Q: What does DFT-r2SCAN give for MoHfS3Te (P3m1, no. 156) (+1.6% biaxial strain in the (0001) plane)?
A: The density of electronic states g(E) within roughly 0.2 eV on either side of the Fermi level is 0.324 states/eV per atom.

Task: estimate the optB88-vdW result for TiP2O6F2 (P-3m1, no. 164) (-1.5% biaxial strain in the (0001) plane) (remark: doubtful: it relaxed to a cell whose proportions differ from the given one's by over 8%).
Answer: atomic volume 12.2 Å³/atom

Q: What does WC give for SnHgBa (P-6m2, no. 187)?
A: The density of electronic states g(E) within roughly 0.2 eV on either side of the Fermi level is 0.323 states/eV per atom and the mean Fermi speed is 3.268 10⁵ m/s.

Task: estimate the DFT-PBEsol result for WZn2MgN4 (I-42m, no. 121).
Answer: atomic volume 12.3 Å³/atom

Q: What does SOGGA give for PbSe2 (I4/mcm, no. 140) (at 1 GPa)?
A: The lowest optical phonon frequency at Γ (imaginary shown as negative) is -52.64 cm^-1.

Q: What does DFT (LDA) give for YSc2 (I4/mmm, no. 139)?
A: The formation energy is 0.05 eV per atom.

Q: What does rMS-RPBEl give for In3AlCa2O8 (Pm, no. 6)?
A: The atomic volume is 13.6 Å³/atom.

Q: What does rVV10 give for Al2PtNi (P4/mmm, no. 123) (-1.6% uniaxial strain along [001]) (remark: without LO-TO splitting)?
A: The ω_max(Γ) is 322 cm^-1.